Computed values

## B2AsN (P-4m2)
MACE-MPA-0+D3(BJ) (machine-learned potential) results
energy of mixing from BN and BAs in the F-43m structure: 699.1 meV/atom